Calculated properties

[r2SCAN+rVV10] C2I4O2Pt2 (C2/c), at 4 GPa: hole mass (harmonic mean over directions) = 1.435 m_e